Simulation summary

Al3PmSrO7 (Cmm2, no. 35) by r²SCAN => electron mass (along b) 0.48 m_e, electron mass (along a) 0.48 m_e, electron mass (along c) 0.52 m_e
TlNbO3 (thallium metaniobate) (R-3, no. 148) by r2SCAN+rVV10 => electron mass (in the ab plane) 0.86 m_e, electron mass (along c) 5.3 m_e
KAlBr4 (Pnna) by r2SCAN+rVV10 => electron mass (along a) 0.38 m_e, electron mass (along b) 0.40 m_e, electron mass (along c) 0.40 m_e
OF2 (Pnma) by r2SCAN+rVV10 => electron mass (along a) 1.6 m_e, electron mass (along c) 2.4 m_e, electron mass (along b) 4.2 m_e
VMgSiO5 (Cc, no. 9) by r2SCAN+U => electron mass (at 3° from c) 1.4 m_e, electron mass (at 3° from the normal to the bc plane) 8.3 m_e, electron mass (along b) 8.5 m_e
C18H19NO2 (P-1, no. 2) by r2SCAN+rVV10 => electron mass (at 16° from [111]) 8.6 m_e, electron mass (at 25° from [10−1]) 15 m_e, electron mass (at 14° from [01−1]) 30 m_e
C8H8O2S2 (P-1) by r2SCAN+rVV10 => electron mass (at 24° from a) 2.3 m_e, electron mass (at 8° from the normal to the ac plane) 5.7 m_e, electron mass (at 14° from [10−1]) 6.5 m_e
C14H11Br2N3O2 (P-1, no. 2) by r2SCAN+rVV10 => electron mass (at 17° from the normal to the bc plane) 18 m_e, electron mass (at 17° from b) 30 m_e
C6H8CdCl2N2 (P21/m) by r2SCAN+rVV10 => electron mass (along b) 0.55 m_e, electron mass (at 2° from the normal to the bc plane) 0.84 m_e, electron mass (at 2° from c) 1.9 m_e
WP4O12 (C2/m, no. 12) by r2SCAN+U => electron mass (at 12° from c) 42 m_e
Na3VOS3 (Cmc21) by r²SCAN => electron mass (along a) 3.5 m_e, electron mass (along b) 5.7 m_e, electron mass (along c) 14 m_e
C6H4Cl2O2S (P21/c) by r2SCAN+rVV10 => electron mass (along b) 1.3 m_e, electron mass (at 36° from [101]) 1.9 m_e, electron mass (at 25° from [10−1]) 3.6 m_e
RbCsGeBr4 (I4mm, no. 107) by r2SCAN+rVV10 => electron mass (in the ab plane) 0.17 m_e, electron mass (along c) 10 m_e
Cd3Tl2Cl8 (C2/m, no. 12) by r2SCAN+rVV10 => electron mass (at 21° from the normal to the ab plane) 0.38 m_e, electron mass (along b) 0.56 m_e, electron mass (along [10−1]) 0.97 m_e
AlZnNaF6 (P-31c, no. 163) by r²SCAN => electron mass (in the ab plane) 0.57 m_e, electron mass (along c) 0.67 m_e
EuCaI4 (P2/m, no. 10) by r2SCAN+rVV10 => electron mass (along b) 0.43 m_e, electron mass (at 15° from the normal to the bc plane) 0.65 m_e, electron mass (at 15° from c) 1.0 m_e